DFT results

r2SCAN+U gives AlAsO$_6$V (P4$_2$nm) a mean Bader charge (Al) of 2.60 e, a mean Bader charge (V) of 2.26 e, a mean Bader charge (As) of 2.91 e and a mean Bader charge (O) of -1.30 e.

r2SCAN+rVV10 predicts that In$_2$MoO$_{10}$Te$_2$ (P2$_1$/c) has a mean Bader charge (In) of 2.04 e, a mean Bader charge (Mo) of 2.73 e, a mean Bader charge (Te) of 2.47 e and a mean Bader charge (O) of -1.17 e.

r2SCAN predicts that BaO3Pt (C2/m) has a mean Bader charge (Ba) of 1.64 e, a mean Bader charge (Pt) of 1.44 e and a mean Bader charge (O) of -1.03 e.

r2SCAN+rVV10 predicts that CuSe$_3$Te (P$\bar{1}$) has a mean Bader charge (Cu) of 0.51 e, a mean Bader charge (Te) of 0.66 e and a mean Bader charge (Se) of -0.39 e.

r2SCAN predicts that TlLu2F7 (Cmmm) has a mean Bader charge (Tl) of 0.91 e, a mean Bader charge (Lu) of 2.37 e and a mean Bader charge (F) of -0.81 e.

r2SCAN+U gives MnCr2O4 (Fd-3m) a mean Bader charge (Mn) of 1.50 e, a mean Bader charge (Cr) of 1.85 e and a mean Bader charge (O) of -1.30 e.

r2SCAN predicts that CoYZn (Pnma) has a mean Bader charge (Y) of 1.53 e, a mean Bader charge (Co) of -1.03 e and a mean Bader charge (Zn) of -0.50 e.

r2SCAN predicts that La2Pd5Cu2Ag (P4/mbm) has a mean Bader charge (La) of 1.54 e, a mean Bader charge (Pd) of -0.55 e, a mean Bader charge (Cu) of -0.10 e and a mean Bader charge (Ag) of -0.13 e.

r2SCAN+rVV10 gives Rb4Pa3USe8 (R-3m) a mean Bader charge (Rb) of 0.77 e, a mean Bader charge (Pa) of 1.88 e, a mean Bader charge (U) of 1.77 e and a mean Bader charge (Se) of -1.31 e.

r2SCAN predicts that Au$_4$CuSn$_2$Sr (R$\bar{3}$m) has a mean Bader charge (Sr) of 1.46 e, a mean Bader charge (Cu) of 0.36 e, a mean Bader charge (Au) of -0.73 e and a mean Bader charge (Sn) of 0.55 e.

r2SCAN predicts that Mg$_3$Rh$_2$Sr$_2$ (C2/m) has a mean Bader charge (Sr) of 1.23 e, a mean Bader charge (Mg) of 1.15 e and a mean Bader charge (Rh) of -2.96 e.

r2SCAN+rVV10 gives ordered AgGe$_{0.5}$Si$_{0.5}$Se$_2$ (Pmn2$_1$) a mean Bader charge (Ag) of 0.35 e, a mean Bader charge (Ge) of 0.75 e, a mean Bader charge (Si) of 2.15 e and a mean Bader charge (Se) of -0.90 e.